Relaxed structures from a DFT study of In on Hf's site near the interface of amorphous HfO2 on amorphous InGaZn4O7

They can include metastable forms and reference structures, such as a clean host or a free molecule. Learned potentials proposed many of the starting structures, and made any amorphous part.

A periodic cell (Ga11Hf39In12O157Zn44, charge +1), relaxed in r2SCAN:
263
Lattice="11 0 0 0 11 0 0 0 26.5684" pbc="T T T"
O 4.451 8.665 0.154
O 10.968 7.17 0.638
O 2.962 6.614 0.726
In 1.252 2.666 0.893
O 6.815 9 0.923
O 9.659 9.435 1.034
Zn 7.3 7.12 1.161
O 1.964 10.102 1.175
Zn 0.128 10.682 1.178
Zn 5.708 1.873 1.272
O 6.147 5.552 1.283
O 5.202 0.023 1.524
O 1.465 4.586 1.527
Zn 2.932 8.481 1.497
In 7.964 10.579 1.641
O 10.786 1.526 1.954
Zn 4.429 6.039 2.003
Zn 3.342 0.196 2.078
Zn 10.117 7.895 2.28
O 7.726 1.482 2.385
O 2.531 1.924 2.462
O 5.34 3.275 2.506
Zn 5.554 9.18 2.51
O 8.901 4.134 2.672
Zn 6.907 4.35 2.662
Ga 9.251 2.359 2.785
O 8.367 7.238 2.831
O 4.256 7.85 2.895
Zn 1.481 5.245 3.3
O 3.47 5.463 3.648
O 7.036 9.973 3.607
Zn 0.968 1.873 3.739
In 3.704 3.249 3.712
O 0.086 6.53 3.691
O 3.95 10.641 3.945
O 10.264 9.191 3.951
In 9.007 5.702 4.151
Zn 5.766 0.297 4.329
O 9.992 1.895 4.493
O 1.702 3.57 4.459
O 2.184 8.388 4.545
Zn 8.184 8.716 4.507
O 7.047 4.893 4.592
Ga 3.627 7.091 4.622
Zn 10.143 10.956 4.749
Ga 0.406 7.974 4.807
O 5.002 2.102 5.001
O 1.264 0.323 5.088
Ga 2.744 10.07 5.146
Zn 6.351 3.381 5.474
O 8.257 7.205 5.695
O 5.05 7.416 5.729
O 10.029 4.97 5.879
Zn 1.031 4.714 5.951
Zn 9.56 3.075 6.116
Zn 6.511 6.157 6.097
O 8.877 10.402 6.105
O 2.361 6.126 6.278
O 5.992 10.884 6.345
Ga 1.181 1.372 6.644
O 0.085 7.951 6.603
Zn 4.664 1.337 6.743
O 7.764 2.437 6.706
Zn 5.368 9.028 6.743
Ga 7.668 0.523 6.922
O 0.448 3.011 6.934
O 5.345 4.531 6.873
O 3.302 9.539 6.858
In 9.455 6.589 7.344
O 2.85 1.166 7.397
Zn 10.184 9.586 7.379
Zn 3.704 5.324 7.476
Zn 1.973 7.666 7.58
O 0.093 0.317 7.698
O 7.623 5.538 7.977
O 6.349 8.372 8.341
In 6.575 3.676 8.415
O 5.232 2.039 8.482
Ga 2.671 10.483 8.451
O 7.695 0.293 8.734
Zn 0.643 3.901 8.731
O 10.694 5.589 8.734
O 3.493 6.917 8.846
O 9.399 8.405 8.756
O 1.47 9.113 8.836
O 2.605 4.168 8.879
Zn 3.318 2.379 9.198
Ga 0.237 0.943 9.437
Zn 4.636 8.379 9.438
Zn 5.745 0.57 9.611
In 6.734 6.48 9.605
O 4.2 10.274 9.579
O 2.041 0.794 9.823
O 10.673 2.613 9.815
In 7.707 9.368 9.793
O 5.348 4.909 10.024
In 10.953 8.96 10.31
Zn 8.273 1.374 10.408
O 7.368 3.136 10.397
In 3.294 5.522 10.446
O 10.1 10.892 10.371
Ga 10.284 5.935 10.468
O 6.051 8.017 10.85
O 8.432 6.138 10.874
O 4.079 2.111 11.024
O 6.903 0.006 11.083
O 0.547 7.126 11.067
Zn 5.576 3.367 11.356
O 8.936 8.885 11.496
In 3.324 10.998 11.512
Zn 8.419 4.281 11.621
O 10.42 4.565 11.719
Zn 10.777 2.641 11.775
O 1.581 9.807 11.918
O 2.292 4.6 12.075
O 3.711 6.897 12.091
Zn 2.074 7.969 12.159
Zn 9.413 10.647 12.231
O 9.084 1.617 12.273
Zn 2.751 2.674 12.393
Zn 8.292 7.402 12.534
Ga 5.165 7.959 12.559
O 4.697 9.747 12.578
Zn 6.367 10.79 12.924
O 1.02 1.833 12.98
Zn 0.588 5.447 13.051
O 5.141 4.018 13.158
O 3.712 0.956 13.443
O 6.54 7.031 13.406
O 8.184 4.117 13.55
Zn 3.485 5.128 13.62
Zn 1.047 10.882 13.683
O 6.539 1.622 13.77
Ga 8.265 2.284 13.837
O 1.392 7.123 13.761
O 9.544 6.681 13.863
O 10.208 9.991 13.863
Zn 6.479 5.091 13.961
Zn 10.748 8.139 14.278
O 7.137 9.591 14.268
O 2.958 3.22 14.392
O 10.947 4.281 14.627
Zn 4.077 10.275 14.586
Hf 4.807 2.241 14.672
O 4.508 8.209 14.716
O 2.185 9.748 14.882
Hf 1.148 2.706 14.993
O 9.311 1.529 15.151
Hf 9.285 5.264 15.307
Hf 8.72 10.341 15.337
Hf 2.573 7.721 15.4
O 3.098 5.764 15.452
Hf 6.491 7.838 15.508
O 0.97 0.877 15.629
O 7.262 5.894 15.596
O 4.762 0.683 16.006
O 5.114 3.771 16.03
O 0.628 7.981 16.119
O 8.447 8.354 16.084
O 8.217 3.766 16.221
O 7.528 0.474 16.526
O 10.209 10.027 16.611
O 1.867 3.294 16.822
Hf 1.288 10.265 16.849
O 5.378 6.544 17.012
O 5.864 9.085 17.008
Hf 3.405 4.636 17.133
O 9.822 6.025 17.096
Hf 8.764 2.062 17.178
O 2.884 8.733 17.192
Hf 6.613 4.702 17.354
Hf 10.056 8.039 17.394
Hf 5.838 0.049 17.652
O 10.285 3.507 18.047
O 1.939 0.638 18.128
Hf 4.467 7.901 18.18
O 10.161 1.031 18.3
O 7.256 2.815 18.289
O 3.006 6.204 18.374
Hf 0.931 2.275 18.523
O 4.911 4.238 18.498
O 0.303 9.351 18.599
O 7.704 5.794 18.734
O 8.757 8.611 18.911
O 7.489 0.209 18.987
O 4.695 9.858 18.972
O 5.107 1.453 19.197
O 2.338 3.766 19.223
Hf 9.598 5.092 19.156
O 0.326 6.777 19.323
Hf 9.368 10.565 19.526
O 5.633 7.396 19.84
Hf 4.213 3.189 20.082
Hf 1.878 5.59 20.137
Hf 7.216 1.942 20.233
O 8.663 3.601 20.339
Hf 7.673 7.63 20.278
Hf 1.03 8.635 20.299
O 0.641 1.994 20.548
Hf 4.335 10.939 20.567
O 10.962 4.652 20.746
O 2.732 7.486 20.709
O 2.4 10.129 20.703
O 8.979 1.074 20.818
O 8.981 6.341 20.936
O 10.886 10.261 21.001
O 3.26 1.629 21.087
O 5.949 3.358 21.091
O 3.599 4.911 21.208
O 8.384 9.477 21.287
O 6.152 0.492 21.388
Hf 9.981 2.697 21.569
Hf 4.713 7.386 21.671
Hf 1.542 0.589 21.806
O 4.724 9.407 21.916
O 0.017 7.836 21.98
O 6.75 7.956 22.165
O 1.463 5.779 22.445
Hf 10.26 5.848 22.442
O 7.998 2.55 22.691
O 5.744 5.861 22.652
Hf 6.629 10.043 22.679
Hf 9.894 9.868 22.824
O 10.849 1.107 22.906
Hf 6.668 4.062 22.922
O 10.4 3.928 23.196
Hf 3.234 4.781 23.242
O 1.079 9.682 23.3
O 3.574 7.191 23.387
Hf 1.542 7.662 23.45
O 2.732 0.534 23.511
O 8.351 5.487 23.469
O 8.276 10.928 23.485
O 4.836 3.491 23.61
O 2.338 3.116 23.686
O 8.948 8.255 23.814
Hf 7.145 7.08 24.089
O 5.774 0.678 24.172
In 0.441 2.464 24.477
O 6.142 8.915 24.491
Hf 7.778 1.519 24.646
Hf 3.996 1.857 24.622
O 0.056 6.786 24.58
O 7.189 3.585 24.974
Zn 9.193 4.125 24.957
O 2.625 5.582 25.035
O 10.149 9.982 25.029
Hf 2.049 10.474 25.122
O 5.632 6.168 25.239
O 2.206 8.438 25.243
O 9.51 2.151 25.273
Hf 3.95 7.201 25.53
O 3.867 0.045 25.741
O 0.087 10.869 25.675
O 1.888 1.611 25.818
Hf 9.801 8.076 25.776
O 0.122 4.113 25.923
O 8.187 6.988 25.951
Hf 5.661 10.2 26.05
Zn 5.84 4.401 26.202
O 7.289 0.473 26.345
O 4.802 2.727 26.274
Hf 1.161 5.751 26.462

A periodic cell (Ga11Hf39In12O157Zn44, net moment 1 μB), relaxed in r2SCAN:
263
Lattice="11 0 0 0 11 0 0 0 26.5684" pbc="T T T"
O 4.431 8.537 0.174
In 2.104 2.612 0.518
O 2.959 6.407 0.552
O 0.106 7.213 0.588
O 6.806 8.937 0.94
O 9.71 9.486 0.894
Zn 7.348 7.025 1.096
Zn 0.161 10.804 1.109
O 1.905 9.959 1.231
O 1.334 4.365 1.325
O 6.111 5.506 1.281
Zn 2.785 8.29 1.34
Zn 6.037 1.568 1.486
O 5.12 10.854 1.592
In 8.026 10.412 1.731
Zn 4.385 6.03 1.942
O 5.356 3.154 2.248
Zn 10.164 7.844 2.195
Zn 3.284 10.969 2.175
O 10.586 1.149 2.364
O 2.606 1.802 2.393
Zn 5.508 9.017 2.534
Zn 6.874 4.291 2.639
O 7.656 1.232 2.691
O 8.449 7.109 2.708
O 8.821 3.954 2.761
O 4.117 7.764 2.851
Ga 9.182 2.205 3.027
Zn 1.433 5.062 3.086
O 3.448 5.332 3.546
Zn 0.971 1.821 3.57
In 3.764 3.156 3.617
O 6.995 9.76 3.624
O 0.13 6.405 3.65
O 10.232 9.087 3.918
O 3.965 10.599 4.033
In 8.999 5.636 4.106
Zn 5.825 0.21 4.295
O 1.705 3.46 4.352
O 6.985 4.877 4.546
Ga 3.551 6.969 4.604
O 2.16 8.335 4.559
O 9.902 1.861 4.742
Zn 8.243 8.747 4.663
Zn 10.205 10.915 4.666
Ga 0.394 7.873 4.755
O 5.063 2.091 4.928
O 1.26 0.271 5.048
Ga 2.717 10.005 5.171
Zn 6.392 3.363 5.506
O 8.249 7.131 5.679
O 5.019 7.374 5.654
Zn 1.047 4.661 5.818
O 10.035 4.954 5.863
Zn 6.484 6.138 6.05
O 8.884 10.322 6.059
Zn 9.565 3.086 6.224
O 2.403 6.07 6.178
O 6.011 10.857 6.318
Ga 1.163 1.368 6.567
O 0.095 7.897 6.567
Zn 4.667 1.311 6.676
Zn 5.358 8.98 6.684
O 7.74 2.42 6.77
Ga 7.7 0.482 6.894
O 0.527 3.037 6.926
O 5.358 4.517 6.878
O 3.292 9.449 6.876
O 2.847 1.102 7.31
In 9.466 6.552 7.329
Zn 10.246 9.562 7.36
Zn 3.698 5.295 7.457
Zn 1.996 7.68 7.516
O 0.043 0.358 7.649
O 7.654 5.488 7.991
O 6.343 8.34 8.294
O 5.208 2.005 8.446
In 6.572 3.64 8.426
Ga 2.671 10.476 8.429
O 7.699 0.257 8.711
Zn 0.679 3.907 8.713
O 10.716 5.586 8.73
O 9.403 8.396 8.732
O 3.467 6.911 8.805
O 1.407 9.144 8.771
O 2.639 4.161 8.872
Zn 3.329 2.36 9.178
Ga 0.239 0.95 9.394
Zn 4.642 8.359 9.397
Zn 5.754 0.538 9.569
In 6.758 6.457 9.59
O 4.193 10.253 9.565
O 2.051 0.805 9.773
O 10.682 2.622 9.787
In 7.709 9.344 9.771
O 5.357 4.901 10.029
In 10.949 8.965 10.3
Zn 8.275 1.345 10.42
O 7.369 3.111 10.407
In 3.306 5.532 10.434
O 10.112 10.912 10.367
Ga 10.299 5.93 10.461
O 6.065 8.008 10.81
O 8.447 6.131 10.877
O 4.085 2.106 11.023
O 0.548 7.137 11.064
O 6.899 10.995 11.066
Zn 5.584 3.362 11.376
In 3.35 0.001 11.509
O 8.947 8.886 11.479
Zn 8.429 4.271 11.623
Zn 10.77 2.629 11.746
O 10.432 4.561 11.711
O 1.603 9.816 11.892
O 2.307 4.618 12.063
O 3.725 6.925 12.052
Zn 2.074 7.975 12.17
Zn 9.427 10.637 12.243
O 9.086 1.605 12.296
Zn 2.749 2.685 12.364
Zn 8.335 7.402 12.541
Ga 5.19 7.959 12.535
O 4.735 9.745 12.559
O 1.038 1.824 12.922
Zn 6.393 10.798 12.93
Zn 0.574 5.455 13.061
O 5.162 4.032 13.177
O 6.569 7.056 13.394
O 3.748 0.932 13.458
O 8.187 4.114 13.547
Zn 3.485 5.117 13.623
Zn 1.058 10.864 13.667
O 6.546 1.627 13.783
O 1.411 7.116 13.766
Ga 8.278 2.284 13.873
O 9.557 6.673 13.89
O 10.219 9.969 13.869
Zn 6.501 5.117 13.967
Zn 10.765 8.122 14.349
O 7.201 9.617 14.276
O 2.964 3.205 14.352
O 10.929 4.267 14.601
Zn 4.086 10.257 14.582
Hf 4.811 2.25 14.68
O 4.536 8.22 14.722
Hf 1.139 2.694 14.95
O 2.192 9.706 14.854
O 9.318 1.54 15.196
Hf 9.282 5.244 15.334
O 3.135 5.75 15.449
Hf 2.595 7.7 15.42
Hf 8.774 10.35 15.387
O 0.997 0.85 15.543
Hf 6.537 7.881 15.512
O 7.279 5.925 15.595
O 4.768 0.71 16.031
O 5.109 3.763 16.089
O 8.146 3.763 16.216
O 0.662 7.904 16.163
O 8.473 8.381 16.153
O 7.54 0.471 16.565
O 10.298 9.989 16.605
O 1.833 3.325 16.742
Hf 1.348 10.284 16.836
O 5.434 6.608 17.02
O 5.892 9.146 16.999
Hf 3.41 4.609 17.148
O 9.805 6.033 17.108
O 2.934 8.789 17.167
Hf 8.714 2.095 17.259
Hf 6.618 4.774 17.404
Hf 10.126 8.047 17.489
Hf 5.849 0.119 17.668
O 1.97 0.725 18.024
O 10.23 3.501 17.958
Hf 4.516 7.974 18.161
O 10.161 1.023 18.27
O 2.987 6.252 18.31
O 7.303 2.986 18.419
Hf 0.919 2.316 18.477
O 4.939 4.349 18.555
O 0.434 9.37 18.613
O 7.735 5.923 18.805
O 7.542 0.435 19.043
O 8.803 8.73 18.991
O 4.747 9.915 18.963
O 2.433 3.776 19.07
O 5.073 1.525 19.195
Hf 9.663 5.114 19.154
O 0.225 6.818 19.29
Hf 9.371 10.708 19.635
O 5.646 7.456 19.821
Hf 1.858 5.651 20.016
Hf 4.185 3.233 20.105
Hf 7.694 7.61 20.245
O 0.687 1.822 20.418
Hf 7.295 2.105 20.401
O 0.191 4.437 20.379
Hf 1.122 8.821 20.364
O 8.761 3.715 20.452
Hf 4.401 0.01 20.563
O 2.443 10.324 20.638
O 2.742 7.534 20.688
O 9.07 1.259 20.923
O 9.06 6.403 21.011
O 5.887 3.468 21.147
O 10.909 10.344 21.051
O 3.391 1.67 21.254
O 3.313 4.813 21.293
O 6.228 0.546 21.431
O 8.383 9.603 21.38
Hf 10.275 2.888 21.526
Hf 4.695 7.406 21.66
O 4.809 9.466 21.845
Hf 1.616 0.757 21.935
O 0.068 8.098 22.114
O 6.775 7.938 22.152
O 1.215 5.93 22.315
O 1.269 2.907 22.613
O 5.64 5.891 22.604
Hf 10.094 6.224 22.716
Hf 6.662 10.01 22.658
O 7.636 2.52 22.837
Hf 9.955 9.89 22.861
O 10.728 0.933 22.989
Hf 6.242 4.033 23.091
O 10.167 4.226 23.136
O 1.691 9.836 23.147
Hf 2.421 4.402 23.154
O 3.675 7.608 23.38
O 4.212 3.445 23.48
Hf 1.664 7.748 23.476
O 7.913 5.238 23.725
O 9.003 7.9 23.654
O 8.288 10.726 23.783
O 2.504 1.096 23.911
Hf 7.057 7.037 24.102
O 5.794 0.439 24.194
In 0.212 2.228 24.542
O 6.056 8.808 24.541
Hf 7.673 1.49 24.621
O 0.085 6.76 24.589
Hf 4.293 1.745 24.655
O 2.487 5.864 24.658
O 10.751 9.689 24.816
Zn 9.09 4.304 24.902
O 6.284 3.034 25.017
Hf 1.918 10.447 25.141
O 5.567 5.969 25.228
O 9.287 2.414 25.323
O 1.427 3.728 25.26
O 2.175 8.442 25.335
Hf 3.981 7.164 25.396
Hf 9.91 8.096 25.728
O 3.785 10.998 25.774
O 8.162 7.128 25.904
Hf 5.606 10.073 26.138
O 0.952 1.003 26.192
O 4.035 2.813 26.328
Hf 1.131 5.624 26.28
Zn 5.489 4.275 26.394
O 10.089 4.954 26.367
O 7.102 0.585 26.525

A periodic cell (Ga11Hf39In12O157Zn44, charge +1), relaxed in r2SCAN:
263
Lattice="11 0 0 0 11 0 0 0 26.5684" pbc="T T T"
O 4.417 8.542 0.163
In 2.116 2.604 0.511
O 2.953 6.395 0.556
O 0.192 7.296 0.604
O 9.695 9.483 0.901
O 6.771 8.923 0.972
Zn 7.339 7.015 1.107
Zn 0.155 10.798 1.102
O 1.901 9.957 1.242
O 1.334 4.347 1.326
O 6.106 5.492 1.285
Zn 2.735 8.263 1.315
Zn 6.054 1.562 1.47
O 5.13 10.842 1.586
In 8.021 10.4 1.741
Zn 4.374 6.027 1.937
Zn 10.175 7.847 2.197
Zn 3.284 10.954 2.172
O 5.37 3.13 2.256
O 10.578 1.117 2.387
O 2.62 1.789 2.387
Zn 6.878 4.282 2.641
Zn 5.476 9.019 2.572
O 7.649 1.222 2.701
O 8.464 7.086 2.685
O 8.819 3.943 2.765
O 4.098 7.757 2.846
Ga 9.181 2.195 3.039
Zn 1.438 5.056 3.082
O 3.452 5.32 3.546
Zn 0.979 1.813 3.558
In 3.767 3.149 3.62
O 6.994 9.749 3.628
O 0.134 6.396 3.653
O 10.23 9.077 3.923
O 3.99 10.57 4.018
In 9.005 5.631 4.104
Zn 5.842 0.223 4.302
O 1.707 3.449 4.347
O 6.987 4.875 4.543
Ga 3.55 6.961 4.605
O 2.162 8.331 4.567
Zn 8.248 8.765 4.696
Zn 10.22 10.913 4.651
O 9.897 1.856 4.752
Ga 0.397 7.865 4.757
O 5.066 2.086 4.931
O 1.277 0.271 5.041
Ga 2.73 10.001 5.163
Zn 6.395 3.361 5.507
O 5.024 7.374 5.646
O 8.252 7.127 5.674
Zn 1.049 4.655 5.813
O 10.037 4.951 5.863
Zn 6.486 6.136 6.047
O 8.89 10.322 6.054
Zn 9.568 3.085 6.229
O 2.408 6.064 6.174
O 6.019 10.859 6.32
Ga 1.17 1.367 6.56
O 0.098 7.891 6.569
Zn 4.673 1.312 6.683
Zn 5.362 8.979 6.679
O 7.741 2.422 6.774
Ga 7.71 0.485 6.893
O 0.531 3.034 6.926
O 5.361 4.514 6.877
O 3.303 9.454 6.873
O 2.852 1.106 7.312
In 9.468 6.547 7.326
Zn 10.252 9.56 7.353
Zn 3.697 5.287 7.455
Zn 1.998 7.676 7.513
O 0.056 0.351 7.644
O 7.652 5.491 7.991
O 6.347 8.341 8.295
In 6.577 3.641 8.426
Ga 2.674 10.477 8.422
O 5.207 2.008 8.457
O 7.708 0.259 8.71
Zn 0.678 3.905 8.711
O 10.717 5.585 8.731
O 9.407 8.397 8.729
O 3.47 6.909 8.802
O 1.419 9.139 8.774
O 2.64 4.161 8.877
Zn 3.328 2.36 9.178
Ga 0.241 0.948 9.388
Zn 4.64 8.36 9.386
Zn 5.763 0.531 9.557
In 6.754 6.461 9.587
O 4.196 10.254 9.566
O 2.054 0.805 9.773
O 10.68 2.617 9.785
In 7.716 9.345 9.767
O 5.358 4.904 10.035
In 10.949 8.96 10.287
Zn 8.28 1.346 10.416
O 7.368 3.109 10.41
In 3.308 5.535 10.431
O 10.12 10.908 10.367
Ga 10.297 5.929 10.46
O 6.057 8.014 10.811
O 8.444 6.134 10.876
O 4.076 2.108 11.04
O 0.545 7.138 11.068
O 6.9 10.994 11.06
Zn 5.585 3.365 11.377
In 3.345 0.003 11.494
O 8.947 8.889 11.482
Zn 8.427 4.272 11.619
Zn 10.766 2.627 11.742
O 10.43 4.559 11.71
O 1.608 9.818 11.903
O 2.308 4.622 12.064
O 3.722 6.926 12.066
Zn 2.066 7.972 12.17
Zn 9.443 10.635 12.242
O 9.085 1.6 12.295
Zn 2.741 2.692 12.362
Zn 8.332 7.401 12.535
Ga 5.191 7.963 12.528
O 4.744 9.761 12.572
O 1.034 1.828 12.924
Zn 6.422 10.8 12.923
Zn 0.574 5.452 13.056
O 5.162 4.034 13.181
O 6.564 7.065 13.401
O 3.714 0.918 13.473
O 8.186 4.113 13.546
Zn 3.489 5.126 13.618
Zn 1.067 10.867 13.665
O 6.538 1.629 13.778
O 1.405 7.113 13.77
Ga 8.275 2.283 13.867
O 9.552 6.67 13.884
O 10.224 9.972 13.88
Zn 6.503 5.123 13.962
O 2.967 3.196 14.339
Zn 10.755 8.12 14.336
O 7.2 9.622 14.283
O 10.932 4.263 14.6
Zn 4.097 10.25 14.563
Hf 4.816 2.26 14.69
O 4.532 8.239 14.725
O 2.201 9.708 14.851
Hf 1.137 2.69 14.951
O 9.316 1.54 15.193
Hf 9.279 5.239 15.321
O 3.136 5.751 15.448
Hf 2.592 7.699 15.417
Hf 8.774 10.354 15.389
O 0.994 0.843 15.544
Hf 6.548 7.883 15.517
O 7.279 5.924 15.596
O 4.769 0.698 16.015
O 5.106 3.757 16.093
O 8.483 8.379 16.149
O 8.144 3.76 16.213
O 0.654 7.932 16.153
O 7.536 0.476 16.562
O 10.288 9.999 16.635
O 1.845 3.323 16.737
Hf 1.35 10.278 16.84
O 5.427 6.607 17.012
O 5.9 9.143 17.004
O 9.808 6.021 17.097
Hf 3.411 4.623 17.162
O 2.933 8.787 17.161
Hf 8.709 2.096 17.253
Hf 6.62 4.776 17.402
Hf 10.133 8.03 17.502
Hf 5.845 0.118 17.668
O 1.973 0.722 18.023
O 10.229 3.486 17.966
Hf 4.516 7.975 18.159
O 10.165 1.013 18.264
O 2.986 6.263 18.325
O 7.305 2.988 18.417
Hf 0.928 2.32 18.479
O 4.941 4.354 18.556
O 0.452 9.348 18.611
O 7.738 5.926 18.798
O 7.535 0.428 19.039
O 8.805 8.723 18.989
O 4.737 9.919 18.96
O 2.429 3.784 19.071
O 5.08 1.532 19.196
Hf 9.665 5.117 19.154
O 0.199 6.793 19.266
Hf 9.359 10.698 19.637
O 5.643 7.453 19.817
Hf 1.847 5.652 20.032
Hf 4.185 3.245 20.113
Hf 7.693 7.604 20.243
O 0.68 1.827 20.412
Hf 7.283 2.106 20.395
O 0.186 4.432 20.383
Hf 1.126 8.843 20.377
O 8.754 3.718 20.454
Hf 4.402 0.017 20.563
O 2.443 10.338 20.643
O 2.724 7.541 20.719
O 9.067 1.267 20.903
O 9.051 6.395 21.016
O 10.903 10.357 21.048
O 5.891 3.475 21.148
O 3.388 1.681 21.245
O 3.321 4.824 21.293
O 6.226 0.552 21.431
O 8.387 9.607 21.38
Hf 10.268 2.891 21.533
Hf 4.695 7.406 21.66
O 4.806 9.467 21.841
Hf 1.61 0.77 21.935
O 6.774 7.944 22.145
O 0.059 8.093 22.098
O 1.21 5.918 22.304
O 1.26 2.911 22.605
O 5.668 5.897 22.608
Hf 10.089 6.227 22.725
Hf 6.665 10.013 22.656
O 7.646 2.519 22.831
Hf 9.969 9.892 22.871
O 10.718 0.945 22.991
Hf 6.256 4.031 23.094
O 1.637 9.841 23.132
O 10.166 4.223 23.15
Hf 2.419 4.399 23.164
O 3.693 7.585 23.385
Hf 1.677 7.742 23.449
O 4.218 3.453 23.476
O 8.997 7.883 23.659
O 7.924 5.234 23.758
O 8.292 10.73 23.774
O 2.516 1.085 23.89
Hf 7.047 7.045 24.09
O 5.788 0.441 24.192
O 6.083 8.828 24.531
Hf 7.674 1.488 24.617
Hf 4.295 1.753 24.649
In 0.185 2.244 24.554
O 0.114 6.813 24.559
O 2.461 5.863 24.654
O 10.733 9.698 24.84
O 6.284 3.03 25.009
Zn 9.097 4.332 24.971
Hf 1.905 10.455 25.124
O 1.465 3.7 25.239
O 5.568 5.974 25.23
O 9.267 2.418 25.335
O 2.197 8.464 25.304
Hf 3.955 7.14 25.412
Hf 9.926 8.084 25.739
O 3.775 0.013 25.778
O 8.127 7.201 25.927
Hf 5.583 10.076 26.118
O 0.947 1.004 26.191
O 4.052 2.812 26.332
O 10.115 5.072 26.312
Hf 1.066 5.594 26.273
Zn 5.488 4.278 26.382
O 7.093 0.571 26.527
